DFT results

LC-ωPBE + transition-state theory with a kT/h prefactor predicts that a silicon dangling bond back-bonded to three carbon atoms near the interface of SiO2 on the polar basal faces of 4H-SiC (model #3) (0.6 Å into the 4H-SiC from interface 1, the Si face, (0001), of 4H-SiC against SiO2, total charge 0, reaction: Si• + HCl → Si-Cl + H) (remark: one path at one site in one model; the released atom ends up bonded, not free; not checked against measurements) has a log₁₀ of the forward reaction rate (s⁻¹) including zero-point energy at 125 °C of 5.3, a log₁₀ of the forward reaction rate (s⁻¹) including zero-point energy at 400 °C of 8.6, a log10 of the ZPE-corrected reverse rate constant in s⁻¹ at 125 °C of -28.9 and a log10 of the ZPE-corrected reverse rate constant in s⁻¹ at 400 °C of -11.6. HSE06 + transition-state theory with a kT/h prefactor predicts that a dangling bond of O3≡Si• type near the SiO2/Si0.75Ge0.25(110) interface (Si0.75Ge0.25 strained to Si) (4.3 Å into the amorphous SiO2 from interface 2, total charge 0, reaction: Si-H + H2O → Si-OH + H2) (remark: one path at one site in one model; may include a change elsewhere in the stack; not checked against measurements) has a log₁₀ of the forward reaction rate (s⁻¹) including zero-point energy at 125 °C of 3.8, a log₁₀ of the forward reaction rate (s⁻¹) including zero-point energy at 400 °C of 7.8, a log10 of the ZPE-corrected reverse rate constant in s⁻¹ at 125 °C of -14.0 and a log10 of the ZPE-corrected reverse rate constant in s⁻¹ at 400 °C of -2.8. HISS + transition-state theory with a kT/h prefactor gives missing O atom near the interface of a SiO2 film on Si(110) (0.7 Å into the amorphous SiO2 from interface 1, total charge 0, reaction: Si-Si + H2 → Si-H + H-Si) (remark: one path at one site in one model; may include a change elsewhere in the stack; not checked against measurements) a log₁₀ of the forward reaction rate (s⁻¹) including zero-point energy at 125 °C of -6.7, a log₁₀ of the forward reaction rate (s⁻¹) including zero-point energy at 400 °C of 1.6, a log10 of the ZPE-corrected reverse rate constant in s⁻¹ at 125 °C of -20.8 and a log10 of the ZPE-corrected reverse rate constant in s⁻¹ at 400 °C of -6.8. RPBE + transition-state theory with a kT/h prefactor predicts that missing O atom near the interface of a HfO2 film on Si(001) (1.1 Å into the amorphous HfO2 from interface 1, the upper (001) face of Si against HfO2, total charge 0, reaction: the O vacancy + H2 → 2 H on its cations) (remark: one path at one site in one model; the bonds that change differ from those named; more than one step, with one saddle converged; the reactants have a lower arrangement; not checked against measurements) has a log₁₀ of the forward reaction rate (s⁻¹) including zero-point energy at 125 °C of 6.4 and a log₁₀ of the forward reaction rate (s⁻¹) including zero-point energy at 400 °C of 9.3.